When Fm-3m HoTe(100) on P41212 SiO2(001) is calculated with r2SCAN+rVV10, the interface dipole Δ is -1.28 eV.
When a film of F-43m BAs(111)B on R-3m NaErS₂(0001) is calculated with r2SCAN+rVV10, the interface dipole Δ is 2.28 eV.